Computed values

DFT (r2SCAN) run on TiNb2C3 [C2/m], dilute As solute finished: solution energy of As on the C site = 2.68 eV, solution energy of As on the C site at saturation = 3.18 eV, As_C defect relaxation volume ΔV_rel = 13.3 Å3
DFT (r2SCAN) run on Ti3SiC2 [P63/mmc], dilute As solute finished: solution energy of As on the C site = 1.74 eV, solution energy of As on the C site at saturation = 2.86 eV, As_C defect relaxation volume ΔV_rel = 12.9 Å3
DFT (r2SCAN) run on Zr4AlC2 [Cmcm], dilute As solute finished: solution energy of As on the C site = -1.76 eV, solution energy of As on the C site at saturation = 1.19 eV, As_C defect relaxation volume ΔV_rel = 15.7 Å3
DFT (r2SCAN) run on V4AlC3 MAX phase [P63/mmc], dilute As solute finished: solution energy of As on the C site = 3.37 eV, solution energy of As on the C site at saturation = 4.43 eV, As_C defect relaxation volume ΔV_rel = 13.1 Å3
DFT-PBEsol run on V4GaC3 [P63/mmc], dilute As solute finished: solution energy of As on the C site = 3.17 eV, solution energy of As on the C site at saturation = 3.67 eV, As_C defect relaxation volume ΔV_rel = 12.6 Å3
DFT (r2SCAN) run on HfAl4C4 [P-3m1], dilute As solute finished: solution energy of As on the C site = 0.20 eV, solution energy of As on the C site at saturation = 1.06 eV, As_C defect relaxation volume ΔV_rel = 14.7 Å3
DFT (r2SCAN) run on Nb4AlC3 [P63/mmc], dilute As solute finished: solution energy of As on the C site = 2.16 eV, solution energy of As on the C site at saturation = 3.33 eV, As_C defect relaxation volume ΔV_rel = 13.5 Å3
DFT (r2SCAN) run on Ti2V2C3 [C2/m], dilute As solute finished: solution energy of As on the C site = 2.15 eV, solution energy of As on the C site at saturation = 3.68 eV, As_C defect relaxation volume ΔV_rel = 14.1 Å3